Computed values

Formula	Symmetry	System	Method	Remark	Result
HfZrGe2O8	I-4	-4.5% biaxial strain in the (001) plane	DFT-PBE	-	strain normal to the (001) plane 4.596 %
CoV$_3$	#223	-	DFT-PBEsol	doubtful	density of states within about 0.2 eV of the Fermi level 0.760 states/eV per atom
Pt$_5$PdGe$_3$	#38	under +5.4% shear between [100] and [001]	revPBE	-	calculated band gap 0.0 eV
Ga$_5$P$_2$As$_3$	#160	-	MACE-MPA-0+D3(BJ) (machine-learned potential)	-	energy of formation -0.3 eV per atom